When a vanadium-on-molybdenum substitution (site 3 of 3) in Hf1 Mo1 N2 (P312, no. 149) (1 of 9 replaced) is calculated with v2-sregTM, the density of states within about 0.4 eV of the Fermi level is 0.345 states/eV per atom.
When an antimony-on-tellurium substitution in Ag1 Al1 Mg2 Te4 (I4̄2m, no. 121) (1 of 20 replaced) is calculated with DFT-PBEsol, the net spin moment of the cell is 1 μB and the largest spin moment on one atom is 0.213 μB.